DFT results

ordered Mg₀.₅Hg₀.₅O (R-3m, No. 166) by r2SCAN => mean Mg on-site force constant 146 N/m, mean Hg on-site force constant 270 N/m, mean O on-site force constant 204 N/m
Cu₂HgSnTeS₃ (Cm, No. 8), n-type carriers by HSE06+SOC => S at carrier concentration 1e+18 cm⁻³ and T = 300 K -208 uV/K, S at carrier concentration 1e+19 cm⁻³ and T = 300 K -70 uV/K, S at carrier concentration 1e+20 cm⁻³ and T = 300 K -40 uV/K
CaAu₂F₈ (I422, No. 97) by r2SCAN (remark: without LO-TO splitting) => highest-frequency Γ mode without LO–TO splitting 583 cm⁻¹
Ba₂Sr₂Bi₂S (I4/mmm, No. 139), free holes by HSE06+SOC => maximum power factor per unit relaxation time (PF/τ) at 300 K 6.5 ×10¹⁰ W/(m K² s), maximum power factor per unit relaxation time (PF/τ) at 600 K 13 ×10¹⁰ W/(m K² s), maximum power factor per unit relaxation time (PF/τ) at 900 K 18 ×10¹⁰ W/(m K² s)
Ca₂LaAgSe₄ (P2/m, No. 10) by r2SCAN+SOC (remark: The undoped crystal's own electrons and holes change the coefficient by 10 μV/K or more up to 10¹⁸ per cm³ at 900 K, and the second set's often at heavier doping and lower temperature too. Those values hang on the gap, and on giving electrons and holes the same relaxation time. r2SCAN usually makes a gap too narrow. HSE06 gives these bands a gap of 1.75 eV) => σ/τ (undoped, 900 K) 0.0045 ×10¹⁸ per Ω m s
SrTb2O4 (Pnma) by r2SCAN => static relative permittivity 20.1
ordered Ba₁.₅Sr₀.₅ZnWO₆ (R3m, No. 160) by r2SCAN => peak electromechanical coupling k² of the shear thickness mode 0.4 %, maximum effective transverse piezoelectric coefficient e31,f 0.34 C/m², maximum energy harvesting figure of merit 0.37 GPa
thiospinel CuIr2S4 (Fd-3m) by r2SCAN => ħω_p 2.3 eV, root-mean-square Fermi velocity 0.26 ×10⁶ m/s, logarithmic average phonon frequency ω_log 15 meV, ħω̄_2 22 meV, electron-phonon coupling constant λ times mean square phonon energy 300 meV², median phonon energy weighted by α²F(ω)/ω 13 meV
BaSr3Ti4O12 (I4mm), holes by HSE06+SOC => S at carrier concentration 1e+18 cm⁻³ and T = 600 K 750 uV/K, S at carrier concentration 1e+19 cm⁻³ and T = 600 K 552 uV/K, S at carrier concentration 1e+20 cm⁻³ and T = 600 K 357 uV/K, S at carrier concentration 1e+21 cm⁻³ and T = 600 K 183 uV/K
Hf4BN3 (Pm-3m) by PBEsol+SOC => ħω_p 5.6 eV, root-mean-square Fermi velocity 0.72 ×10⁶ m/s, logarithmic average phonon frequency ω_log 28 meV, ħω̄_2 43 meV, electron-phonon coupling constant λ times mean square phonon energy 960 meV², median phonon energy weighted by α²F(ω)/ω 22 meV
SrInAs (Pnma, No. 62), T = 300 K by r2SCAN+rVV10 (remark: metallic, and in good metals electrons carry most of the heat; the lattice part leaves out scattering by electrons, so may be too high) => lattice thermal conductivity (κl) along [100] 1.2 W/(m K), lattice thermal conductivity along the b axis 2.5 W/(m K), lattice part of the thermal conductivity along c 1.5 W/(m K)
MgGeSb₂ (I-42d, No. 122) by r2SCAN+SOC (remark: The undoped crystal's own electrons and holes change the coefficient by 10 μV/K or more up to 10¹⁸ per cm³ at 600 K and up to 10¹⁹ at 900 K, and the second set's often at heavier doping and lower temperature too. Those values hang on the gap, and on giving electrons and holes the same relaxation time. r2SCAN usually makes a gap too narrow. HSE06 gives these bands a gap of 0.87 eV) => intrinsic a-axis thermopower at 300 K -260 uV/K, intrinsic a-axis thermopower at 600 K -129 uV/K, intrinsic a-axis thermopower at 900 K -73 uV/K, thermoelectric power of the undoped crystal parallel to the c axis at 300 K 330 uV/K, thermoelectric power of the undoped crystal parallel to the c axis at 600 K 21 uV/K, thermoelectric power of the undoped crystal parallel to the c axis at 900 K -9 uV/K
LiTi2(PO4)3 (R-3c), holes by HSE06+SOC => S at carrier concentration 1e+18 cm⁻³ and T = 300 K 599 uV/K, S at carrier concentration 1e+19 cm⁻³ and T = 300 K 401 uV/K, S at carrier concentration 1e+20 cm⁻³ and T = 300 K 211 uV/K, S at carrier concentration 1e+21 cm⁻³ and T = 300 K 70 uV/K
Mg₂FeF₆ (P4₂/mnm, No. 136), T = 300 K by r2SCAN+U => phonon thermal conductivity (κph) 10 W/(m K), isotopically pure κph 10 W/(m K), κL at 100 nm grain size 7.9 W/(m K), lattice thermal diffusivity 3.4 mm²/s, volumetric heat capacity at constant volume 3.03 MJ/(m³ K), heat-capacity-weighted anharmonic linewidth-to-frequency ratio in percent 1.6
TaAs (I4₁md, No. 109), free holes by HSE06+SOC => maximum power factor per unit relaxation time (PF/τ) at 300 K 12 ×10¹⁰ W/(m K² s), maximum power factor per unit relaxation time (PF/τ) at 600 K 16 ×10¹⁰ W/(m K² s), maximum power factor per unit relaxation time (PF/τ) at 900 K 29 ×10¹⁰ W/(m K² s)
Ca₃CuIrO₆ (C2/c, No. 15), T = 600 K by r2SCAN => frequency at 50% cumulative lattice thermal conductivity 61 cm⁻¹, frequency at 90% cumulative lattice thermal conductivity 275 cm⁻¹